{"formula": "slab model of the orthorhombic Pca21 Hf0.5Zr0.5O2 (010) surface (free-standing, 6 cation layers)", "case": "polar axis c, Hf and Zr in alternate planes, with 1 H2O taken up on each face per 27 Å² cell", "xc": "one-shot HSE06 on r2SCAN+rVV10 orbitals and geometries", "remark": "not checked against measurements", "E − E_ref (ref.: bulk monoclinic P21/c with isolated H2O at 0 K) [meV per cation]": 282.6, "energy of the uncleaved crystal above the bulk monoclinic phase (space group P21/c) [meV per cation]": 66.1}
{"formula": "T-phase (P42/nmc) ZrO2 (112) film with 8 layers of metal ions and vacuum on both sides", "case": "indexed on a 3.6 × 3.6 × 5.2 Å cell, with 5 H2O taken up on each face per 37 Å² cell", "xc": "r2SCAN on r2SCAN+rVV10 geometries", "remark": "not checked against measurements; it may have no barrier to the lower form; only metastable", "E − E_ref (ref.: bulk monoclinic P21/c with isolated H2O at 0 K) [meV per cation]": -145.7}
{"formula": "M-phase (P21/c) HfO2 (-111) film with 5 layers of metal ions and vacuum on both sides", "case": "with 6 H2O taken up on each face per 44 Å² cell", "xc": "one-shot HSE06 on r2SCAN+rVV10 orbitals and geometries", "remark": "not checked against measurements", "E − E_ref (ref.: bulk monoclinic P21/c with isolated H2O at 0 K) [meV per cation]": -187.0}